DFT results

We ran DFT-PBEsol on the band of the Hf-N stretch of NH bonded to two Hf and Mo (mixed with the antisymmetric Hf-O stretch of OH bonded to two Hf; bend of OH bonded to two Hf and Mo; one mode per cell) at the reacting site after the step N-H* + MoO2Cl2 → N-MoO2Cl* + HCl on aminated monoclinic HfO2(001) bearing 3.8 μ-NH2 and 3.8 μ-OH per nm² (cell area 1.1 nm²) (remark: not checked against measurements; the product may have lower forms; less sure, as it couples to atoms that were held) and found that its infrared band strength per cell for out-of-plane polarisation is 0.2 km/mol. We ran rev-vdW-DF2 on the band of the skeletal bend at C bonded to O and Ru (mixed with the skeletal bend at Ru bonded to six C and O; the highest in wavenumber of 3 such; 2 modes per cell) at the reacting site after the step Ru(chd)(CO)3 → Ru(chd)(CO)2* + CO (chd = 1,3-cyclohexadiene) on hydroxylated α-cristobalite SiO2(101) (single silanols, 4.9 OH/nm²) (cell area 1.6 nm²) (remark: not checked against measurements; the product may have lower forms) and found that its infrared band strength per cell for out-of-plane polarisation is 7.1 km/mol. We ran DFT-PBEsol on the band of the bend of CH bonded to two C and Ru (mixed with the C-C stretch of CH bonded to two C and Ru; the 2nd highest in wavenumber of 7 such; 2 modes per cell) at the reacting site after the step RuCp2 → Ru(C5H5)* + C5H5* on bare Ru(0001) (1.0 nm² cell) (remark: not checked against measurements; the product may have lower forms) and found that its infrared band strength per cell for out-of-plane polarisation is 0.0 km/mol. When the band of the N-H stretch of weakly hydrogen-bonded NH bonded to two Si (the higher in wavenumber of 2 such; one mode per cell) at the reacting site before the step N-HfCl3* + NH3 → N-HfCl2(NH2)* + HCl (earlier: HfCl4 binds at N-H and loses Cl as HCl) on β-Si3N4(0001) surface terminated with 6.0 NH2 and 6.0 NH per nm² (cell area 1.5 nm²) is calculated with rev-vdW-DF2 (remark: not checked against measurements), the infrared band strength per cell for out-of-plane polarisation is 13 km/mol. When the band of the bend of OH bonded to two Al and Ru (the higher in wavenumber of 2 such; one mode per cell) at the reacting site after the step Ru(dmbd)(CO)3 → Ru(dmbd)(CO)2* + CO (dmbd = 2,3-dimethylbutadiene) on hydroxylated α-Al2O3(0001), with 15.3 bridging OH per nm² (1.4 nm² cell) is calculated with rev-vdW-DF2 (remark: not checked against measurements; the product may have lower forms), the infrared band strength per cell for out-of-plane polarisation is 36 km/mol. When the band of the torsion of OH bonded to Si (2 modes per cell) at the reacting site before the step O-H* + MoO2Cl2 → O-MoO2Cl* + HCl on OH-functionalized Si(111) surface with one group bonded to each top-layer Si (cell area 1.2 nm²) is calculated with DFT-PBEsol (remark: not checked against measurements; an idealized termination; less sure, as it couples to atoms that were held; rough, from few k-points), the sum of the two in-plane components of the infrared intensity per cell is 5.3 km/mol. When the band of the symmetric C-H stretch of CH3 bonded to Si (one mode per cell) at the reacting site before the step Cl* + SiMe3* → SiMe3Cl (earlier: SiMe3Cl dissociates at its bond to Cl) on bare (110)-oriented Mo (cell area 1.1 nm²) is calculated with r²SCAN+rVV10 (remark: not checked against measurements), the infrared band strength per cell for out-of-plane polarisation is 8.0 km/mol. We ran DFT-PBEsol on the band of the C-H stretch of CH3 bonded to N (the highest in wavenumber of 3 such; 2 modes per cell) at the reacting site before the step NMe2* + H* → HNMe2 (earlier: HNMe2 dissociates at a bond to H) on bare Ir(111) (1.0 nm² cell) (remark: not checked against measurements) and found that its infrared band strength per cell for out-of-plane polarisation is 25 km/mol. When the band of the O-H stretch of OH bonded to Hf and La (one mode per cell) at the reacting site after the step O-HfCl3* + H2O → O-HfCl2(OH)* + HCl (earlier: HfCl4 binds at O-H and loses Cl as HCl) on hydroxylated hexagonal La2O3(0001) surface with 10.0 OH/nm² (cell area 1.2 nm²) is calculated with r²SCAN+rVV10 (remark: not checked against measurements; one of several forms of this termination; the product may have lower forms), the infrared band strength per cell for out-of-plane polarisation is 8.0 km/mol.